Calculations on SrGeSe2 (space group Pmc21, orthorhombic) with DFT (r2SCAN) yield an energy of formation of -1.3 eV per atom.
Calculations on Ag4SiGeS6 (space group Cm, monoclinic) (P = 2 GPa) with PET-OMat-S+D3(BJ) (machine-learned potential) yield a volume of 20 Å³ per atom.
With DFT-PBEsol, we obtain for Cd4SSe3 (space group Pmm2, orthorhombic) (at the lattice parameters of Hg4SSe3) a hole mass (harmonic mean over directions) of 0.172 m_e.
With r2SCAN+D3(BJ), we obtain for C7H7NO3S (space group P-1, triclinic) a calculated smallest direct gap of 2.005 eV.
Calculations on Ru4Si3Ge (space group R3, rhombohedral) (uniaxial strain ε = +1.2% along [1-100]) with hybrid DFT (HSE06) yield a calculated smallest direct gap of 0.821 eV, an energy relative to the unstrained cell of 1.881 meV/atom and a uniaxial stress, positive in tension of 3.761 GPa.
With DFT (r2SCAN), we obtain for Pd3CoGeSi3 (space group Pm, monoclinic) a volume of 14 Å³ per atom.
With DFT-PBE, we obtain for Co8Cr8Nb6Ge7 (space group Fm-3m, cubic) a net moment of 0.1 μB per atom.
Calculations on AgSe2O5 (space group C2/c) (-4.5% biaxial strain in the (001) plane) with rev-vdW-DF2 yield an energy relative to the unstrained cell of 13.48 meV/atom and a mean in-plane stress, positive in tension of -2.972 GPa.